[LAK on r2SCAN geometries] melt-quenched amorphous InGaZnO4 (quench rate 270 K/ps), O atom (bonded to 2 In and 2 Zn; 3.70 Å from the defect) at interstitial H (charge +1; as a hydroxyl; nearest metals Ga at 2.5 Å, In at 2.7 Å, Zn at 3.0 Å, In at 3.2 Å and Ga at 3.6 Å) (remark: such values missed their lab check; a learned potential made the glass): C_Q (e²qQ/h) of ¹⁷O = -1.39 MHz